[r2SCAN+rVV10] AgGeTe₄ (No. 11): states at the Fermi level = 0.45 per eV per atom